Calculated properties

Task: estimate the r²SCAN result for Ti2AgZn (P4mm).
Answer: optical dielectric constant (real part, 633 nm) -5.5 and imaginary permittivity ε″ at 633 nm 27